Task: estimate the HSE06 ΔSCF result for the mean line of the regular O atoms inside the amorphous SiO2 in a stack of SiO$_{2}$/strained-Si$_{0.75}$Ge$_{0.25}$(110) (in-plane lattice constant of Si) (remark: one small model of the interface).
Answer: O 1s BE referenced to the Si$_{0.75}$Ge$_{0.25}$ VBM (calibrated to a single experimental peak) 532.33 eV

Q: What does PBEsol ΔSCF on r²SCAN+rVV10 geometries give for a surface O atom (bonded to 3 Hf; 0.5 Å below the surface's top heavy atom; one of 6 alike) of bare monoclinic HfO2(-111) (remark: its lab check passed, but had no case like this)?
A: The O 1s core ionization energy (vacuum-level reference, calibrated using one measured peak) is 535.34 eV and the O 1s binding energy shift relative to the substrate peak is -0.31 eV.

Q: What does r²SCAN ΔSCF on r²SCAN+rVV10 geometries give for a surface O atom (bonded to H and Si, and to Mo of the adsorbate; donating an H bond to O; 0.3 Å below the adsorbate-free surface's top heavy atom) beside intact adsorbed MoOCl4 on α-cristobalite SiO$_{2}$(101) with 4.9 Q³ silanols/nm² (coverage 0.61 per nm²) (remark: its lab check passed, but had no case like this)?
A: The O 1s XPS binding energy referred to the vacuum level of the surface before adsorption and calibrated to a single measured peak is 538.71 eV, the O 1s binding energy shift relative to the substrate peak is 0.74 eV, the initial-state O 1s chemical shift referenced to the substrate signal is 0.73 eV and the O 1s XPS shift due to final-state effects, measured from the substrate's own peak is 0.01 eV.

Task: estimate the HSE06 ΔSCF on r²SCAN+rVV10 geometries result for a surface O atom (bonded to H and 2 Ti, and to Mo of the adsorbate; 1.3 Å below the adsorbate-free surface's top heavy atom) beside the adsorbed product of the step O-H* + MoO2Cl2 → O-MoO2Cl* + HCl on surface-hydroxylated anatase TiO$_{2}$(001) (4.7 OH_t/nm²) (coverage 0.78 per nm²) (remark: its lab check passed, but had no case like this; the real surface's full reconstruction is left out; the product may have lower forms).
Answer: O 1s XPS binding energy referred to the vacuum level of the surface before adsorption and calibrated to a single measured peak 537.16 eV and O 1s binding energy shift relative to the substrate peak 1.41 eV

Q: What does r²SCAN ΔSCF on r²SCAN+rVV10 geometries give for an O atom (in ClMoO2; bonded to Mo; accepting an H bond from O; one of 2 alike) of the adsorbed product of the step O-H* + MoO2Cl2 → O-MoO2Cl* + HCl on O-terminated TiN(111) (1 ML of O on the sites of the next N layer, with H on one third of the O atoms) (coverage 1.08 per nm²) (remark: its lab check passed, but had no case like this; an idealized termination; the product may have lower forms)?
A: The O 1s core-level binding energy (CLBE, Fermi-level reference, aligned to one measured peak) is 530.41 eV.

Task: estimate the RPBE ΔSCF on r²SCAN+rVV10 geometries result for an O atom (bonded to Si and Ti of the surface) of reacted O2 (split into 2 × O (on Si and Ti)) on bare TiSi$_{2}$ (001) substrate (C54 phase) (coverage 0.64 per nm²) (remark: its lab check passed, but had no case like this; the thin slab distorts; the surface is metastable, as it has a lower form; other products may be lower).
Answer: O 1s core-level binding energy (CLBE, Fermi-level reference, aligned to one measured peak) 530.08 eV

Q: What does r²SCAN ΔSCF give for an O atom (bonded to 2 W at 2.10 to 2.23 Å and 2 Hf at 2.19 to 2.40 Å; 1.6 Å into the orthorhombic Hf0.5Zr0.5O2 from the electrode's outer plane that the polarization points away from) in a stack of orthorhombic-phase Hf$_{0.5}$Zr$_{0.5}$O$_{2}$ layer contacted on both sides by W(001), with oxygen added at 6.0 atoms nm⁻² (remark: atoms' shifts narrowly missed their lab check; one small model of the interface; the stack has a lower, rebuilt form; the oxide's binding energies are probably too high)?
A: The O 1s core-electron binding energy (CEBE) from the Fermi level, with one-line calibration to experiment is 530.17 eV.

Q: What does HSE06 ΔSCF on r²SCAN+rVV10 geometries give for a surface O atom (bonded to H and 3 Mg; level with the surface's top heavy atom; one of 12 alike) of hydroxylated MgO(111) surface with 13.1 bridging OH groups per nm²?
A: The O 1s core ionization energy (vacuum-level reference, calibrated using one measured peak) is 534.29 eV and the O 1s binding energy shift relative to the substrate peak is 2.20 eV.

Task: estimate the r²SCAN ΔSCF on r²SCAN+rVV10 geometries result for an O atom (bonded to H and C) of intact adsorbed acetic acid on clean Ge(100)-p(2×2) surface with asymmetric dimers (coverage 0.78 per nm²) (remark: less sure, as electrons probably drifted into a level that the hole pulls down).
Answer: O 1s XPS binding energy referred to the vacuum level of the surface before adsorption and calibrated to a single measured peak 538.90 eV

Task: estimate the r²SCAN ΔSCF on r²SCAN+rVV10 geometries result for a surface O atom (bonded to Ga, and to Si of the adsorbate; 0.6 Å below the adsorbate-free surface's top heavy atom) beside the adsorbed product of the step O-H* + Si(OEt)4 → O-Si(OEt)3* + EtOH on amorphous InGaZnO$_{4}$ surface with OH at an areal density of 6.9 nm⁻² (coverage 0.86 per nm²) (remark: its lab check passed, but had no case like this; one small patch, and a learned potential made the glass; the surface is metastable, as it has a lower form; the product may have lower forms).
Answer: O 1s XPS binding energy referred to the vacuum level of the surface before adsorption and calibrated to a single measured peak 535.86 eV, O 1s binding energy shift relative to the substrate peak 1.31 eV, initial-state O 1s chemical shift referenced to the substrate signal 0.15 eV and O 1s XPS shift due to final-state effects, measured from the substrate's own peak 1.16 eV

Q: What does r²SCAN ΔSCF on r²SCAN+rVV10 geometries give for an O atom (in CO; bonded to C) of reacted Ni(CO)4 (split into C3NiO3 (on Ni and Si) and CO (on Ni)) on clean (010)-oriented NiSi surface (Pnma convention, b shorter than a and c) (coverage 0.89 per nm²) (remark: its lab check passed, but had no case like this; the thin slab distorts; the surface is metastable, as it has a lower form; other products may be lower)?
A: The O 1s core-level binding energy (CLBE, Fermi-level reference, aligned to one measured peak) is 532.78 eV.

Task: estimate the PBEsol ΔSCF on r²SCAN+rVV10 geometries result for a surface O atom (bonded to 2 Al, and to Nb of the adsorbate; 0.3 Å above the adsorbate-free surface's top heavy atom) beside reacted NbCl5 (split into Cl4Nb (on Al and O) and Cl (on Al)) on clean α-Al$_{2}$O$_{3}$(0001) (coverage 0.73 per nm²) (remark: its lab check passed, but had no case like this; other products may be lower).
Answer: O 1s XPS binding energy referred to the vacuum level of the surface before adsorption and calibrated to a single measured peak 536.45 eV and O 1s binding energy shift relative to the substrate peak 0.99 eV

Task: estimate the r²SCAN ΔSCF on r²SCAN+rVV10 geometries result for an O atom (bonded to C and Ti; one of 3 alike) of gaseous trimethoxo(pentamethylcyclopentadienyl)titanium (Ti(C5Me5)(OMe)3) (isolated molecule).
Answer: O 1s core ionization energy (vacuum-level reference, calibrated using one measured peak) 536.20 eV, ΔE$_{B}$(O 1s) relative to O bound to 2 H in H$_{2}$O(g) -3.70 eV, initial-state O 1s chemical shift referenced to O bonded to 2 H atoms in the free H$_{2}$O molecule -0.87 eV and final-state term of ΔBE(O 1s) vs. gas-phase H$_{2}$O (reference O bonded to 2 H) -2.83 eV

Task: estimate the HSE06 ΔSCF on r²SCAN+rVV10 geometries result for an O atom (bonded to C, and to Si of the surface; O-C 1.31 Å, O-surface Si 1.83 Å) of intact adsorbed Mo(CO)6 on clean Si(100)-p(2×2) surface with asymmetric dimers (coverage 0.85 per nm²) (remark: its lab check passed, but had no case like this; at best metastable, as a reacted form is lower; less sure, as electrons probably drifted into a level that the hole pulls down).
Answer: O 1s XPS binding energy referred to the vacuum level of the surface before adsorption and calibrated to a single measured peak 537.24 eV

Task: estimate the PBEsol ΔSCF on r²SCAN+rVV10 geometries result for a surface O atom (bonded to 4 La; 0.8 Å below the adsorbate-free surface's top heavy atom; one of 3 alike) beside the adsorbed product of the step HfCl4 → HfCl3* + Cl* on bare hexagonal La2O3(0001) (coverage 0.83 per nm²) (remark: its lab check passed, but had no case like this; the product may have lower forms; a little less sure, as it converged slowly).
Answer: O 1s XPS binding energy referred to the vacuum level of the surface before adsorption and calibrated to a single measured peak 533.33 eV

Q: What does HSE06 ΔSCF on r²SCAN+rVV10 geometries give for a surface O atom (bonded to Zn, and to W of the adsorbate; 0.5 Å above the adsorbate-free surface's top heavy atom) beside the adsorbed product of the step O-H* + WF6 → O-WF5* + HF on hydroxylated wurtzite ZnO(0001) with a bridging OH density of 5.6 × 10¹⁴ cm⁻² (coverage 0.92 per nm²) (remark: its lab check passed, but had no case like this; the slab has an unscreened polarization field; the slab's own field lowers the top's lines by roughly 0.2 eV against the substrate's; the product may have lower forms; less sure, as electrons probably drifted into a level that the hole pulls down)?
A: The O 1s XPS binding energy referred to the vacuum level of the surface before adsorption and calibrated to a single measured peak is 533.88 eV and the O 1s binding energy shift relative to the substrate peak is 0.76 eV.

Task: estimate the LAK ΔSCF on r²SCAN geometries result for an O atom (bonded to 3 Zr at 2.08 to 2.16 Å; 4.2 Å into the monoclinic ZrO2(010) from the electrode's outer plane) in a stack of (010)-oriented monoclinic ZrO$_{2}$ between two (001)-oriented TiN electrodes with O added at an areal density of 5.5 nm⁻² (remark: atoms' shifts narrowly missed their lab check; one small model of the interface; the oxide's binding energies are probably too high).
Answer: O 1s core-electron binding energy (CEBE) from the Fermi level, with one-line calibration to experiment 530.17 eV

Task: estimate the r²SCAN ΔSCF on r²SCAN+rVV10 geometries result for an O atom (in CO; bonded to C, and to 2 Mo of the surface) of the adsorbed product of the step CoCp(CO)2 → Co(C5H5)(CO)* + CO* on bare Mo(110) (coverage 0.89 per nm²) (remark: its lab check passed, but had no case like this; the product may have lower forms).
Answer: O 1s core-level binding energy (CLBE, Fermi-level reference, aligned to one measured peak) 531.67 eV

Q: What does PBEsol ΔSCF on r²SCAN+rVV10 geometries give for a surface O atom (bonded to 3 Ir, and to Mg of the adsorbate; 0.1 Å above the adsorbate-free surface's top heavy atom) beside intact adsorbed MgCp2 on Ir(111), with a quarter layer of O in fcc hollows (2×2) (coverage 0.98 per nm²) (remark: its lab check passed, but had no case like this; partly dissociated, with a bond stretched by over 18%)?
A: The O 1s core-level binding energy (CLBE, Fermi-level reference, aligned to one measured peak) is 530.65 eV.

Task: estimate the PBEsol ΔSCF on r²SCAN+rVV10 geometries result for an O atom (bonded to H and C, and to W of the surface) of intact adsorbed EtCOOH on bare W(110) (coverage 0.88 per nm²) (remark: its lab check passed, but had no case like this).
Answer: O 1s core-level binding energy (CLBE, Fermi-level reference, aligned to one measured peak) 533.38 eV

Q: What does PBEsol ΔSCF on r²SCAN+rVV10 geometries give for a surface O atom (bonded to 2 Zr, and to Si of the adsorbate; 0.1 Å above the adsorbate-free surface's top heavy atom) beside reacted SiHCl3 (split into Cl2HSi (on O and Zr) and Cl (on Zr)) on ZrO$_{2}$($\bar{1}$11) (monoclinic, clean surface) (coverage 0.75 per nm²) (remark: its lab check passed, but had no case like this; other products may be lower)?
A: The O 1s XPS binding energy referred to the vacuum level of the surface before adsorption and calibrated to a single measured peak is 536.73 eV and the O 1s binding energy shift relative to the substrate peak is 1.39 eV.

Task: estimate the PBEsol ΔSCF on r²SCAN+rVV10 geometries result for an O atom (in HO4Ru; bonded to Ru; one of 2 alike) of reacted RuO4 (turned into HO4Ru (with H from the slab, on Ru)) on ruthenium (0001) bearing a complete H adlayer in the fcc positions (coverage 0.99 per nm²) (remark: its lab check passed, but had no case like this; other products may be lower).
Answer: O 1s core-level binding energy (CLBE, Fermi-level reference, aligned to one measured peak) 529.53 eV

Task: estimate the PBEsol ΔSCF on r²SCAN+rVV10 geometries result for an O atom (bonded to C; one of 2 alike) of gaseous carbon dioxide (CO2) (isolated molecule).
Answer: O 1s core ionization energy (vacuum-level reference, calibrated using one measured peak) 541.42 eV and ΔE$_{B}$(O 1s) relative to O bound to 2 H in H$_{2}$O(g) 1.52 eV

Q: What does r²SCAN ΔSCF give for an O atom (bonded to 3 Hf at 2.07 to 2.18 Å; 4.1 Å into the amorphous HfO2 from the electrode's outer plane) in a stack of amorphous HfO2 between TiN(001) electrodes (remark: atoms' shifts narrowly missed their lab check; one small model of the interface; the stack has a lower, rebuilt form; the oxide's binding energies are probably too high)?
A: The O 1s core-electron binding energy (CEBE) from the Fermi level, with one-line calibration to experiment is 531.17 eV.